Computed values

1. FeGe(BO3)2 (P-1, No. 2): r2SCAN+U and HSE06 maximum polar LO phonon wavenumber 1424 1/cm
2. La2YIn3Te6 (C2/m): r2SCAN and r2SCAN+rVV10 maximum polar LO phonon wavenumber 171 1/cm
3. Ge2Se3S (Cm, No. 8): r2SCAN and r2SCAN+rVV10 maximum polar LO phonon wavenumber 415 1/cm
4. Li2C5O5·2H2O (C2/c, No. 15): r2SCAN and r2SCAN+rVV10 maximum polar LO phonon wavenumber 3568 1/cm